compound & symmetry & case & method & remark & result \\
\hline
one Cd atom on free-standing pristine monolayer 1T-SnS2 & - & - & r2SCAN+rVV10 & this method missed its lab check; may not be converged; a lower state that displaces an atom of the sheet isn't counted & E_ads at the most favorable site, referenced to the isolated atom, positive for binding 0.27 eV; adsorption energy at the most stable site relative to bulk Cd, negative if more stable than the bulk 1.06 eV \\
H-terminated Ge(100)-(2×1) (one H per dimer atom) & - & recoil ejection of H from the surface, outermost H atom with 1 H-Ge bond to the surface, recoil along the outward surface normal, 1.28 nm² cell, 0 K & r²SCAN & this method missed its lab check on differences between elements' cohesive energies & unrelaxed binding energy of H (cost of removal as a neutral atom, all atoms fixed) 3.16 eV \\
a single Co adatom on Pt(111) under 3% of biaxial compression & - & - & transition-state theory on RPBE with r2SCAN+rVV10's prefactor & not checked against measurements; only a scale, as the barrier is under 3 kT & k_hop per path along the easiest direction (T = 400 °C) 1.5e+11 s⁻¹ \\
the transition state of the gas-phase protolysis Sn(CH3)4 + CH3OH → Sn(CH3O)(CH3)3 + CH4 & - & singlet path & ωB97X-D3(BJ) & - & bond-breaking Sn···C distance 2.52 Å; breaking-bond Sn-C MBO 0.53; bond-breaking H···O distance 1.17 Å; breaking-bond H-O MBO 0.48; r(Sn–O) for the bond being formed 2.23 Å; Mayer bond order of the incipient Sn···O bond 0.41 \\
amorphous oxide with a metal composition of In:Ga:Zn = 1:4:1 & - & O atom (neighbours Ga at 1.83 Å (which has 4 O), Ga at 1.86 Å (3 O), Ga at 1.89 Å (4 O); 4.01 Å from the defect) at an O vacancy holding one H (charge 0; as H on metal; the missing O was bonded to 1 In, 1 Ga and 1 Zn; nearest metals Zn at 2.3 Å, Ga at 2.4 Å, In at 2.6 Å, Ga at 2.9 Å and Zn at 3.1 Å) & r²SCAN & a learned potential made the glass; this form is never the stable one in HSE06 & site-projected s spin magnetisation (PAW sphere) 0.007 electrons; p-electron spin moment of the atom within its PAW sphere 0.065 electrons \\
w-AlN & - & C–Y complex (CN–YAl), charge 0, spin 1/2, about C3v symmetry, nucleus: Al with 4 N at 1.90 to 1.92 Å, 2.73 Å from the atom with the most spin & r2SCAN on HSE06 geometries & the isotropic part lacks core polarization & ²⁷Al isotropic hyperfine coupling constant -4.98 MHz; ²⁷Al anisotropic hyperfine constant b (A∥ = a + 2b) 0.43 MHz \\
diamond cubic Si & Fd-3m, no. 227 & Zn–Na complex (Zn_Si–Na_i), charge 0, spin 1/2, about Cs symmetry, nucleus: Na with 1 Zn at 2.50 Å and 9 Si at 2.54 to 2.83 Å, part of the defect, 2.77 Å from the atom with the most spin & PBEsol on HSE06 geometries & probably depends on the cell's size; the isotropic part lacks core polarization & ²³Na isotropic hyperfine coupling constant -0.12 MHz; anisotropic HFCC b for Na-23 (A_parallel = a + 2b) 1.29 MHz \\
gaseous TeCl(NEtMe) & - & name: chloro(ethylmethylamido)tellurium & binary-encounter-Bethe (BEB) theory on G0W0 levels//ωB97X-D3(BJ) & not checked against measurements & σ_ion (total, electron impact, 70 eV) 20.3 Å²; σ_ion (total, electron impact, 100 eV) 19.3 Å²; σ_ion (total, electron impact, 200 eV) 14.8 Å²; σ_ion (total, electron impact, 500 eV) 8.43 Å²; σ_ion (total, electron impact, 1000 eV) 5.05 Å² \\
amorphous Hf2Si2O5N2 & - & reaction Si-N + HBr → Si-Br + H-N of one molecule with one Si-N bond, lowest found in a search over such bonds & PBE0-D3(BJ) on r2SCAN+rVV10 geometries & the same calculation in r2SCAN+rVV10 missed its lab check on reaction energies; a learned potential made the glass; the search is unsure in glasses with a metal & reaction energy ΔE referenced to the isolated molecule and the bare glass, negative if favorable -0.77 eV \\
reaction C2H4* → 2 CH2* on Al/Cu-terminated θ-CuAl2(101) & - & - & harmonic transition-state theory on r2SCAN+rVV10//rev-vdW-DF2 & the same calculation in rev-vdW-DF2 missed its lab check on barriers; the saddle has no imaginary mode on a rigid slab & log10 of the forward rate constant in s⁻¹ at 200 °C 6.8; log10 of the forward rate constant in s⁻¹ at 300 °C 7.9; log10 of the forward rate constant in s⁻¹ at 400 °C 8.6; log10 of the reverse reaction rate per site in s⁻¹ at unit coverages and 300 °C 8.3; log10 of the fraction of gas-phase collisions with the surface that lead to reaction at 300 °C -3.5 \\
OH-terminated α-cristobalite SiO2(101) with 4.9 single Si-OH groups per nm² & - & band of the O-H stretch of OH bonded to Si (one mode per cell) at the reacting site before the step Zn-O-H* + HfCl4 → Zn-O-HfCl3* + HCl (earlier: ZnMe2 binds at O-H and loses Me as CH4, then H2O replaces the grafted group's Me with OH, releasing CH4), supercell cross-section 1.6 nm² & GGA-PBEsol & not checked against measurements; rough, from few k-points & absolute IR intensity A per cell (E ∥ surface, both directions summed) 300 km/mol \\
bare monoclinic-phase HfO2 (-111) substrate & - & surface Hf atom (bonded to 6 O, and to C of the adsorbate; 1.4 Å below the adsorbate-free surface's top heavy atom) beside intact adsorbed Pt(MeCp)Me3, adsorbed at a surface density of 0.76 × 10¹⁴ per cm² & HSE06 ΔSCF on r2SCAN+rVV10 geometries & its lab check passed, but had no case like this; its calibration, in a metal, may not carry over; less sure for a transition metal in a compound & Hf 4f7/2 BE (vs. E_vac of the adsorbate-free surface, one-point calibration to experiment) 21.66 eV \\